Bi3SbTe6 [R-3m, rhombohedral], C_i center, atomically ordered alloy by r²SCAN+rVV10 (remark: this charge state isn't settled) => carbon Bader net charge at a total defect charge of 0 -1.17 e